## Cd$_{2}$AsCl (No. 160), (11$\bar{2}$0) surface plane, thickness t = 8.8 Å
DFT-PBEsol results
mean distance to the closest neighbouring atom: 2.552 Å
separation of the film's two opposite outermost atomic planes: 7.780 Å
shortest interatomic distance: 2.511 Å

## Mo4SSe3Te4 (P3m1), Br substituting for Te (site 4 of 4), 1 in 12
rVV10 results
substitutional energy: 0.23 eV

## Sc$_{2}$In$_{2}$GaN$_{5}$ (No. 8), neutral point defect In$_{\mathrm{Sc}}$ (site 1 of 2), calculated in a cell of 30 atoms
DFT-r2SCAN results
average outward displacement of the defect's nearest neighbors: 0.033 Å
maximum host-atom displacement Δr$_{max}$: 0.058 Å

## ScInAl$_{2}$O$_{6}$ (No. 146), neutral point defect Al$_{\mathrm{Sc}}$, calculated in a cell of 40 atoms
DFT-r2SCAN results
computed width of the largest electronic gap close to E$_{F}$: 4.137 eV
computed ε(lowest unoccupied) − ε(highest occupied): 4.137 eV

## Janus SnSSe (P3m1), sheet, 3 layers
PBE+D3(BJ) results
remark: doubtful
electron affinity (EA): 5.72 eV

## SnAl$_{2}$O$_{4}$ (No. 40)
DFT-PBEsol results
electron effective mass m*: 0.89 m_0

## WMoSe$_{4}$ (No. 187)
r2SCAN+D3(BJ) results
volume: 20.5 Å^3/atom

## ZrTaSnS$_{6}$ (No. 8)
PBE+D3(BJ) results
computed energy band gap: 0.00 eV

## AlGaNP (No. 160)
DFT-PBEsol results
a-axis lattice constant: 3.501 Å
lattice parameter c: 17.45 Å

## Sn4S5Te3 (R3m)
DFT-PBEsol results
density of states within about 0.4 eV of the Fermi energy: 0.265 states/eV per atom

## In$_{2}$GaAlP$_{4}$ (No. 156), (11$\bar{2}$0) surface plane, thickness t = 4.0 Å
DFT-PBEsol results
electron affinity (EA): 3.63 eV

## Cd4HgTe5 (R3m)
Stillinger-Weber (force field) results
G$_{Hill}$: 18.73 GPa
E$_{Hill}$: 49.00 GPa
stiffness matrix element C11: 69.75 GPa
stiffness matrix element C12: 30.23 GPa
stiffness matrix element C13: 27.73 GPa
stiffness matrix element C33: 72.15 GPa

## zincblende InN
PET-MAD-S 1.6 (machine-learned potential) results
G$_{Hill}$: 53.19 GPa
E$_{Hill}$: 141.5 GPa
stiffness matrix element C11: 174.8 GPa
stiffness matrix element C12: 120.4 GPa
stiffness matrix element C44: 83.15 GPa
Poisson's ratio (Hill): 0.330

## Ta4Zn5 (I4/mmm), neutral Zn vacancy (14-fold site), 27-atom cell, Ta-rich
PET-OMat-S (machine-learned potential) results
ΔE$_{f}$: 1.55 eV

## alpha-Sn, (1 1 0) surface plane, H-capped slab of thickness 11.8 Å
DFT-PBE results
excess energy per unit surface area vs. the bulk and free H$_{2}$ molecules: 0.472 J m⁻²

## AlS, point defect Sn$_{\mathrm{Al}}$ in a sheet, site fraction 1/18
DFT-HSE06 results
remark: doubtful
ionisation energy: 4.09 eV